Simulation summary

Task: estimate the GGA-PBE result for InAlSc8N10 (P4/m) (remark: doubtful).
Answer: electron band mass 0.36 m₀